Calculated properties

amorphous Al2O3 surface with an OH density of 7.2 nm⁻², reaction O-H* + SiH3Me → O-SiH2Me* + H2 (SiH3Me = methylsilane), in-plane cell area 1.11 nm² / ωB97M-V//r2SCAN+rVV10 (remark: not checked against measurements; one patch of a glass that a learned potential made; other bonds change too; the slab has a lower form) / ΔE_rxn (separated reactants → adsorbed products): -0.83 eV / reaction energy to the fully separated products, referenced to the separated reactants: -0.69 eV / product desorption energy: 0.14 eV
amorphous SiO2 surface with an OH density of 4.1 nm⁻², reaction [C4H10O3P]* + Ru(tmm)(CO)3 → [C4H10O3P]Ru(tmm)(CO)2* + CO (Ru(tmm)(CO)3 = tricarbonyl(trimethylenemethane)ruthenium) at a full inhibitor layer of butylphosphonic acid (bound by BuPO3H2 + OH* → PC4H10O3* + H2O; 3.4 per nm²), less one molecule per cell,, in-plane cell area 1.45 nm² / ωB97M-V//r2SCAN+rVV10 (remark: not checked against measurements; one patch of a glass that a learned potential made; the slab has a lower form) / ΔE_rxn (separated reactants → adsorbed products): 0.24 eV / reaction energy to the fully separated products, referenced to the separated reactants: 0.49 eV
AlCl4* ⟶ AlCl3* + Cl* at the Al-terminated (110) facet of γ-phase TiAl / rev-vdW-DF2 (remark: this method puts whole depositions too far uphill) / Δ_rE for separately adsorbed species: -0.26 eV
a-Si3N4 surface bearing 4.3 NH2 groups and 4.3 NH groups per nm², reaction N-H* + MoOF4 → N-MoOF3* + HF, in-plane cell area 1.16 nm² / HSE06-D3(BJ)//r2SCAN+rVV10 (remark: not checked against measurements; its edge-sharing tetrahedra may be unusually reactive; one patch of a glass that a learned potential made; the slab has a lower form) / ΔE_rxn (separated reactants → adsorbed products): -1.19 eV / reaction energy to the fully separated products, referenced to the separated reactants: -0.65 eV / annealed-surface reaction energy, separated reactants to separated products: -0.81 eV / product desorption energy: 0.54 eV
reaction CH3C(CH2)CH2* + O* → tmm* + OH* on Mo(111), tmm: trimethylenemethane / optB88-vdW//rev-vdW-DF2 (remark: not checked against measurements) / Δ_rE for separately adsorbed species: 0.17 eV
the reaction TiCpCl2* → TiCpCl* + Cl* on Si-terminated C54-TiSi2(111) / r2SCAN+rVV10//rev-vdW-DF2 (remark: this method puts whole depositions too far uphill) / Δ_rE for separately adsorbed species: -0.02 eV
reaction Ru(acac)(CO)* → Ru(acac)* + CO* on Ru(0001), acac: acetylacetonate / rev-vdW-DF2 (remark: this method puts whole depositions too far uphill) / Δ_rE for separately adsorbed species: 0.16 eV
reaction SiH4* + F* → SiH3* + HF* on Mo/Si-terminated tetragonal MoSi2(110) / rev-vdW-DF2 (remark: not checked against measurements) / Δ_rE for separately adsorbed species: 0.96 eV
COH* → CO* + H* on the Mo/N-terminated β-Mo2N(001) surface / optB88-vdW//rev-vdW-DF2 (remark: not checked against measurements) / Δ_rE for separately adsorbed species: -0.70 eV
the reaction SiH2* → SiH* + H* on Rh(111) / r2SCAN+rVV10//rev-vdW-DF2 (remark: not checked against measurements; a bond is so stretched that an adsorbate may be little more than its pieces; the slab's lower magnetic state isn't used) / Δ_rE for separately adsorbed species: -0.63 eV
reaction TiCp(NH)Cl* → TiCpCl* + NH* on N/Ti-terminated TiN(100) / RPBE//rev-vdW-DF2 (remark: this method puts whole depositions too far uphill) / Δ_rE for separately adsorbed species: 1.64 eV
reaction Ta(N(CH3)2)(NH2)* → Ta(N(CH3)2)* + NH2* on N-terminated ε-TaN(10-11) / rev-vdW-DF2 (remark: this method puts whole depositions too far uphill) / Δ_rE for separately adsorbed species: -0.02 eV
hydroxylated monoclinic ZrO2(-111), with 4.5 bridging OH per nm², reaction O-H* + Zr(NMe2)4 → O-Zr(NMe2)3* + HNMe2 (Zr(NMe2)4 = tetrakis(dimethylamido)zirconium), 1.33 nm² cell / optB88-vdW//r2SCAN+rVV10 (remark: not checked against measurements) / ΔE_rxn (separated reactants → adsorbed products): -3.12 eV / reaction energy to the fully separated products, referenced to the separated reactants: -3.04 eV / product desorption energy: 0.08 eV
SiHCH2CHCH2(ads) → CH2CHCH2(ads) + SiH(ads) on mixed-terminated (Ni/Si) NiSi(111) / optB88-vdW//rev-vdW-DF2 (remark: not checked against measurements; the surface itself rearranges) / Δ_rE for separately adsorbed species: -0.77 eV
amorphous Ta2O5 with 4.7 OH per nm², reaction Ru(tmm)(CO)3 → Ru(tmm)(CO)2* + CO (Ru(tmm)(CO)3 = tricarbonyl(trimethylenemethane)ruthenium) at a full inhibitor layer of acetylacetone (enol) (bound by Hacac + OH* → C5H7O2* + H2O; 3.1 per nm²), 1.27 nm² cell / optB88-vdW//r2SCAN+rVV10 (remark: not checked against measurements; one patch of a glass that a learned potential made; the slab has a lower form) / ΔE_rxn (separated reactants → adsorbed products): 0.59 eV / reaction energy to the fully separated products, referenced to the separated reactants: 0.68 eV
amorphous HfO2 surface with an OH density of 6.7 nm⁻², reaction O-H* + HfCp(NMe2)3 → O-Hf(C5H5)(NMe2)2* + HNMe2 (HfCp(NMe2)3 = (cyclopentadienyl)tris(dimethylamido)hafnium) at a full inhibitor layer of bis(dimethylamino)dimethylsilane (bound by SiMe2(NMe2)2 + H* → SiC4H12N* + C2H7N; 1.7 per nm²), less one molecule per cell,, in-plane cell area 1.19 nm² / optB88-vdW//r2SCAN+rVV10 (remark: not checked against measurements; one patch of a glass that a learned potential made) / ΔE_rxn (separated reactants → adsorbed products): -1.66 eV / reaction energy to the fully separated products, referenced to the separated reactants: -1.34 eV